Simulation summary

formula	space group	system	method	calculated electronic band gap [eV]
(100)-oriented ordered Sr0.5Ca0.5Si2 surface	I-4m2, #119	thickness t = 6.5 Å	HSE03+SOC	0.00
FeCo5Ni2	I4/mmm	(100) surface, 5.2 Å film	HSE	0.00
Hf3MoC3N	Amm2, #38	-	GGA-PBEsol	0.00
Ir3Ga2Al	P4/mmm, #123	-	HSE	0.00